DFT results

crystal & symmetry & case & functional & remark & result \\
\hline
amorphous In-Ga-Zn oxide (In:Ga:Zn = 1:3:2) & - & O atom (bonded to 2 Ga and 2 Zn; 2.97 Å from the defect) at an O vacancy holding one H (charge +1; as H on metal; the missing O was bonded to 1 In, 1 Ga and 2 Zn; nearest metals Ga at 1.8 Å, Zn at 1.9 Å, In at 2.4 Å, Zn at 2.6 Å and Ga at 3.6 Å) & LAK on r2SCAN geometries & such values missed their lab check; a learned potential made the glass & ¹⁷O quadrupolar coupling constant C_Q -2.51 MHz \\
gaseous Mg(OH)(OiPr) & - & name: hydroxo(isopropoxo)magnesium & B2GP-PLYP-D3(BJ)//ωB97X-D3(BJ) & not checked against measurements & ionisation energy (vertical) 9.52 eV; IP_ad 8.99 eV; EA_ad 0.35 eV; vertical photodetachment energy of the anion 1.15 eV \\
clean Mo(110) & - & C atom (bonded to O and Ru, and to 3 Mo of the surface; one of 3 alike) of intact adsorbed tricarbonyl(2,3-dimethylbutadiene)ruthenium, surface concentration Γ = 0.89 nm⁻² & PBEsol ΔSCF on r2SCAN+rVV10 geometries & its lab check passed, but had no case like this; at best metastable, as a reacted form is lower & C 1s core-level binding energy relative to E$_F$ (calibrated against one experimental peak) 284.98 eV \\
clean Si0.25Ge0.75(001)-2×1 & - & band of the bend of SiH bonded to two Cl and Si (the higher in wavenumber of 2 such; one mode per cell) at the reacting site after the step SiH2Cl2(g) → SiHCl2* + H* (at the two atoms of one dimer (bare Si and bare Si)), 2.5 nm² cell & PBEsol & not checked against measurements; the product may have lower forms & IR band intensity per simulation cell (electric field along the surface normal) 0.4 km/mol \\
the second transition state in the aqueous cleavage of the Si-H bond of Si(SiH3)(OH)2-H (a cluster model of silicon) by HF & - & 3 further explicit waters, etchant at 1 mol/L, associative path; at this point: Si-H breaks and H transfer & B3LYP-D4/C-PCM & - & Si–H(leaving group) distance 1.727 Å; imaginary-mode frequency ν$_i$ (magnitude) 740 cm⁻¹ \\
H-covered In0.25Ga0.75N(0001)-2×2 with N adatoms & - & reaction Mg(C5H5)2(g) + H* → MgC5H5* + C5H6(g) (exchange with a surface group; the molecule's C atom bonds to the surface group's H atom, and the rest of the molecule stays on the surface) at a surface N adatom, 1.11 nm² cell & r2SCAN+rVV10 & not checked against measurements; one random arrangement of the alloy & forward reaction barrier from the adsorbed state 1.91 eV; E$_{TS}$ − E(separated reactants) 0.33 eV; reverse barrier (from the adsorbed state) 1.12 eV; energetic span δE, max(E$_j$ − E$_i$) with state j after state i, desorption included 2.32 eV \\
amorphous Al2O3 with 7.2 OH per nm² & - & tricarbonyl(trimethylenemethane)ruthenium adsorbed on a full inhibitor layer of aniline (bound by aniline + OH* → C6H6N* + H2O; 4.5 per nm²), less one molecule per cell,, 1.11 nm² cell & ωB97M-V//r2SCAN+rVV10 & not checked against measurements; one patch of a glass that a learned potential made; the slab has a lower form & molecular adsorption energy (negative if bound) -0.56 eV \\
amorphous SiO$_2$ with 4.1×10¹⁴ OH/cm² & - & reaction O-H* + HfCl4 → O-HfCl3* + HCl at a full inhibitor layer of butanoic acid (bound by nPrCOOH + OH* → C4H7O2* + H2O; 3.4 per nm²), less one molecule per cell,, 1.45 nm² of surface per supercell & ωB97M-V//r2SCAN+rVV10 & not checked against measurements; an unconfirmed saddle; one patch of a glass that a learned potential made; the slab has a lower form & energy of the transition state with respect to the separated reactants -1.11 eV; transition-state energy relative to the adsorbed state 0.87 eV; ΔE‡ shift of the TS level by the inhibitor (inhibited − uninhibited, best site on each) -0.39 eV \\
amorphous Si$_3$N$_4$ with 4.3 NH$_2$ and 4.3 NH per 100 Å² of surface & - & reaction N-H* + HfCl4 → N-HfCl3* + HCl at a full inhibitor layer of 1,2-ethanedithiol (bound by ethanedithiol + NH2* → C2H5S2* + NH3; 3.4 per nm²), 1.16 nm² of surface per supercell & ωB97M-V//r2SCAN+rVV10 & not checked against measurements; its edge-sharing tetrahedra may be unusually reactive; one patch of a glass that a learned potential made; the reference layer relaxed to a lower form; the slab has a lower form & reaction energy including product desorption, relative to the separated reactants 0.16 eV \\
SiO$_2$ (amorphous, Si:OH = 6:1, model formula Si$_{36}$O$_{75}$H$_6$) & - & reaction Si-O + HF → Si-F + H-O of one molecule with one Si-O bond, TS for attack on Si with 4 O ligands, at one bond of length 1.64 Å selected for a low transition state, leaving O attached to 2 Si at 120° relative to the bond & r2SCAN+rVV10 & the glass is a bond-switching model & imaginary frequency (rest of the glass fixed) 323 cm⁻¹; Si(attacked)–O(leaving) distance 1.80 Å; distance from the molecule-derived F to the attacked Si site 2.10 Å; internuclear distance r from the transferred H to the F of the attacking molecule 1.28 Å; leaving O–transferred H separation 1.11 Å \\
B19 Mg$_{0.5}$Cd$_{0.5}$ & - & geometry optimized at the r²SCAN level, axis convention b < a < c & r²SCAN & - & G/A (ballistic) across (001) 0.524 ×10¹⁵ S/m²; G/A (ballistic) across (100) 0.554 ×10¹⁵ S/m²; G/A (ballistic) across (010) 0.629 ×10¹⁵ S/m²; G/A (ballistic) across (110) 0.626 ×10¹⁵ S/m²; G/A (ballistic) across (101) 0.541 ×10¹⁵ S/m²; G/A (ballistic) across (011) 0.595 ×10¹⁵ S/m² \\
rhenium & P6$_3$/mmc, No. 194 & interstitial He at the I2 stacking fault on (0001) & r²SCAN & not checked against measurements & E$_{seg}$ at the most favorable fault site, negative for attraction to the fault 0.050 eV; minimum segregation energy among sites near the fault, negative if attractive 0.017 eV \\
the reaction Rh(CH3CH(CH2)CH3)(CO)2* → Rh(CO)2* + CH3CH(CH2)CH3* on Al/Rh-terminated RhAl(110) & - & - & rev-vdW-DF2 & this method missed its lab check & transition-state energy relative to the adsorbed reactant 0.54 eV \\
clean Si(100)-p(2×2) with buckled dimers & - & N atom (bonded to H and 2 C, and to Si of the surface) of intact adsorbed HNEt2, surface concentration Γ = 0.85 nm⁻² & r2SCAN on r2SCAN+rVV10 geometries & - & Bader atomic charge q(N) in the electronic ground state -1.34 e; N Bader charge (core-hole state, incl. hole charge) -1.30 e; gain in QTAIM electron population of the adsorbate due to the core hole (exaggerates the charge transfer) 0.22 \\
the gas-phase dissociative electron attachment e⁻ + BH(NHMe)2 → B(NHMe)2 + H⁻ & - & - & r2SCAN-D4//ωB97X-D3(BJ) & not checked against measurements & thermochemical threshold at 0 K 3.67 eV \\
Pt$_2$CuIn & P4/mmm, No. 123 & - & PBEsol & not checked against measurements & λ 0.152; λ$_{tr}$ along the a axis 0.157; transport electron-phonon coupling constant λ$_{tr}$ along c 0.175; ω$_{log}$ 11.1 meV \\
zinc blende Al$_{0.67}$Sc$_{0.33}$N doped with Ge on 18.8% of cation sites, charge-compensated by cation vacancies on 6.25% of cation sites & - & 0 GPa, Al$_{20}$Sc$_{16}$Ge$_9$N$_{48}$ quasirandom supercell, single configuration & r2SCAN+rVV10 & - & Q$_{Bader}$(Sc), mean 1.88 e; Q$_{Bader}$(Al), mean 2.49 e; Q$_{Bader}$(Ge), mean 2.00 e; Q$_{Bader}$(N), mean -2.04 e \\
abstraction reaction RhH(CO)$_4$ + H → Rh(CO)$_4$ + H$_2$ in the gas phase & - & - & transition-state theory with Eckart tunneling on r2SCAN-D4//ωB97X-D3(BJ) & not checked against measurements & decadic logarithm of the reaction rate constant in cm³ per molecule per second at 100 °C in the high-pressure limit -9.1; decadic logarithm of the reaction rate constant in cm³ per molecule per second at 200 °C in the high-pressure limit -9.3; decadic logarithm of the reaction rate constant in cm³ per molecule per second at 300 °C in the high-pressure limit -9.4; decadic logarithm of the reaction rate constant in cm³ per molecule per second at 400 °C in the high-pressure limit -9.5 \\
aqueous-phase redox equilibrium [Sn(OH)$_5$(H$_2$O)]⁻ + 2 e⁻ + 2 H⁺ ⇌ [Sn(OH)$_3$]⁻ + 3 H$_2$O & - & - & PBE0-D3(BJ)/SMD//B3LYP-D4 with 12 explicit outer waters & the method's mean absolute error on like measurements is 0.19 V & standard electrode potential vs SHE 0.18 V \\
the second intermediate in the aqueous cleavage of the W-O bond of WO2(OH)-OWO2OH (a cluster model of WO3) by HO2⁻ (keeping its O-O bond) & - & 3 further explicit waters, etchant at 1 mol/L, a path on which the metal first binds the new group; at this point: with the bond whole and a new group other than water on the metal & B3LYP-D4/C-PCM & - & W–O(leaving group) distance 1.978 Å \\
bare Ir(111) & - & surface Ir atom (bonded to H and 9 Ir; 0.1 Å above the adsorbate-free surface's top heavy atom) beside reacted HBr (split into Br (on Ir) and H (on Ir)), coverage 0.98 per nm² & r2SCAN ΔSCF on r2SCAN+rVV10 geometries & other products may be lower & Ir 4f7/2 core-level binding energy relative to E$_F$ (calibrated against one experimental peak) 60.53 eV; Ir 4f7/2 BE shift from the substrate signal -0.28 eV; Ir 4f7/2 core-level shift excluding final-state screening, relative to the same line of the substrate -0.45 eV; relaxation contribution to the Ir 4f7/2 chemical shift with respect to the substrate peak 0.17 eV \\
gas-phase DEA reaction SiBrI$_2$ + e⁻ → SiI$_2$ + Br⁻ & - & - & B2GP-PLYP-D3(BJ)//ωB97X-D3(BJ) & not checked against measurements & thermochemical threshold at 0 K -0.92 eV \\
rock-salt magnesium oxide & - & hydrogen–vacancy defect pair (H$_{i}$–Va$_{Mg}$), charge 0, spin 1/2, about C4v symmetry, nucleus: Mg with 6 O at 2.04 to 2.15 Å, 2.14 Å from the atom with the most spin, mean of 4 alike & DD-PBE0 on HSE06 geometries & HSE06, which gave the structure, may spread the hole too far & ²⁵Mg quadrupolar coupling constant C$_Q$ 3.85 MHz; N↑ − N↓ in the atom's Voronoi cell -0.005 electrons \\
monoclinic Hf$_{0.5}$Zr$_{0.5}$O$_2$, space group P21/c, doped with scandium (6.25% of cation sites) and containing 1.56% compensating oxygen vacancies & - & 0 GPa, Hf$_{15}$Zr$_{15}$Sc$_2$O$_{63}$ quasirandom supercell, single configuration & HSE06 & not checked against measurements & tr(ε$_∞$)/3 4.35 \\
low-density non-crystalline InGaZnO$_4$ (mass density 4.75 g/cm³) & - & In atom (bonded to 5 O at 2.10 to 2.15 Å), undefected host, quenched structure no. 2 & LAK on r2SCAN geometries & such values missed their lab check, which had only other elements; a learned potential made the glass & ¹¹⁵In NQCC (C_Q) 157 MHz \\
amorphous HfO2 with 6.7 OH per nm² & - & reaction O-H* + Ti(NMe2)4 → O-Ti(NMe2)3* + HNMe2 (Ti(NMe2)4 = tetrakis(dimethylamido)titanium), 1.19 nm² cell & HSE06-D3(BJ)//r2SCAN+rVV10 & r2SCAN+rVV10 missed its lab check on barriers; includes a rearrangement of the surface; one patch of a glass that a learned potential made; other bonds change too & transition-state energy relative to the adsorbed state 0.15 eV \\
amorphous In-Ga-Zn oxide (In:Ga:Zn = 5:1:6) & - & Zn atom (bonded to 4 O; 2.88 Å from the defect) at an O vacancy holding two H (charge +2; as one H on metal and a hydroxyl; the missing O was bonded to 2 In and 1 Ga; nearest metals Ga at 1.7 Å, In at 2.1 Å, Zn at 3.2 Å, In at 3.3 Å and Zn at 3.4 Å) & HSE06 on r2SCAN geometries & such values missed their lab check; a learned potential made the glass & C_Q(⁶⁷Zn) 11.4 MHz \\
atomic hydrogen incorporated interstitially just below the (111)-oriented Pd surface & - & most stable subsurface site within 2.15 Å of the surface, 1.7 H per nm² & BEEF-vdW on rescaled rev-vdW-DF2 geometries & the same calculation in rev-vdW-DF2 missed its lab check on pure metals & dissociative absorption energy of gaseous H$_2$ per H atom (negative for exothermic uptake) -0.01 eV; energy relative to adsorbed H 0.33 eV \\
Ga-Zn-O in the amorphous phase (Ga:Zn at. ratio 1:1) & - & O atom (neighbours Ga at 1.87 Å (which has 4 O), Ga at 1.90 Å (5 O), Zn at 1.96 Å (4 O)), undefected host, quenched structure no. 2 & r2SCAN ΔSCF & not checked against measurements; a learned potential made the glass & O 1s core-level shift (CLS) from the mean O binding energy in the pristine film -0.47 eV \\
single W adatom on a pseudomorphic Au monolayer on W(110) & - & - & transition-state theory on RPBE with r2SCAN+rVV10's prefactor & not checked against measurements; the adatom is metastable, as it's lower once it enters or rearranges the surface; functionals disagree on its spin; the added element's arrangement is assumed; the prefactor is assumed, and may be tenfold off; only a scale, as the barrier is under 3 kT & exchange rate per path with a surface atom at 250 °C 1.1e+11 s⁻¹; exchange rate per path with a surface atom at 400 °C 2.2e+11 s⁻¹ \\
HfB12 & Fm-3m & r2SCAN structure & PBEsol & - & G/A (ballistic) across (001) 0.508 ×10¹⁵ S/m²; G/A (ballistic) across (110) 0.584 ×10¹⁵ S/m²; G/A (ballistic) across (111) 0.607 ×10¹⁵ S/m² \\
monoclinic Hf$_{0.5}$Zr$_{0.5}$O$_2$, space group P21/c, doped with gallium (6.25% of cation sites) and containing 1.56% compensating oxygen vacancies & - & in-plane cell vectors of the polar phase's (111) plane scaled by +3% biaxial strain, own orientation of lowest energy, one special quasi-random Hf$_{15}$Zr$_{15}$Ga$_2$O$_{63}$ cell & PBEsol & not checked against measurements & one third of the trace of the static dielectric tensor at fixed strain 21.6; static permittivity normal to the film at fixed strain, with its long axis at about 55° to the film's normal, its twofold axis at about 55° to the film's normal and the normal within its obtuse angle 21.0; tr(ε$_∞$)/3 5.21; smallest principal static relative permittivity, strain-clamped 18.3; intermediate principal static κ at fixed strain 21.4; maximum principal value of the clamped static dielectric tensor (constant strain) 25.1 \\